First-principles data

compound	symmetry	system	method	remark	result
intermetallic ScZnGaAl	Pmmm	neutral C interstitial, 32-atom cell, from the pure elements	r2SCAN	-	E_f 0.8 eV
intermetallic LaScPd2Ga2	P-3m1	(10-10) slab, 11.5 Å film	mBEEF	doubtful: it includes the strain energy of another functional's geometry	surface energy γ 1.5 J/m^2